Within optB88-vdW, a (001)-oriented surface of Ru-Rh compound Ru2Rh in No. 63 (4.3 Å film) is found to have a density of states N(E) averaged over approximately EF ± 0.2 eV of 1.433 states/eV per atom.
Within PBE, the (111) surface of NiAg3 in Pm-3m (9.2 Å film) is found to have an avg. NN distance rNN of 2.747 Å, a slab thickness d between the centres of the outermost atoms of 6.987 Å and a minimum interatomic distance of 2.690 Å.
Within PBEsol, a (001)-oriented film of TiRuGe (titanium ruthenium germanide) (about 12 Å thick (on the ordered crystal's own axes), with W for the outermost Ti) is found to have a computed electronic band gap of 0.00 eV.
Within r²SCAN, oxygen at the nitrogen position in a sheet of BN (1 in 16) is found to have a M_tot per cell of 1 μ_B and a highest spin moment of any atom of 0.040 μ_B.